DFT results

With DFT (LDA), we obtain for ordered Cs0.5Rb0.5KPtTe2 (C2) (remark: doubtful: it includes the strain energy of another functional's geometry) an enthalpy of mixing ΔH_mix from the Imm2 end members RbKPtTe2 and CsKPtTe2 of 0.658 meV per atom.